DFT results

Formula, Symmetry, System, Method, Remark, Result
PdAl, -, "thin (110)-oriented layer, approx. thickness 10 Å, In instead of the outermost Al", GGA-PBEsol, doubtful, density of states within about 0.2 eV of the Fermi energy 0.426 states/eV per atom
Nb8In, I4/mmm, -, optB88-vdW, -, density of states within about 0.2 eV of the Fermi energy 1.043 states/eV per atom
ordered TiTa0.5Nb1.5, P-1, "(010) surface plane, film thickness 16.0 Å", HSE, -, density of states within about 0.2 eV of the Fermi energy 0.980 states/eV per atom
CoO2, R-3m, "sheet, 4 layers", r2SCAN+D3(BJ), -, density of states within about 0.2 eV of the Fermi energy 0.642 states/eV per atom; degree of spin polarisation around E_F -98.78 %; highest spin moment of any atom 0.702 μ_B